Simulation summary

- substitutional B on the Sn site in freestanding 1T-SnS2 monolayer: r²SCAN+rVV10 with spin–orbit coupling (remark: one charge is never the lowest in HSE06 (negative U); such values missed their lab check) (0/+) level relative to the valence band maximum 1.37 eV, (0/+) level's depth below the conduction band minimum 0.58 eV, vacuum-aligned ε(+1/0) -5.74 eV, (-/0) level relative to the valence band maximum 1.17 eV, (-/0) level's depth below the conduction band minimum 0.79 eV, vacuum-aligned ε(0/-1) -5.94 eV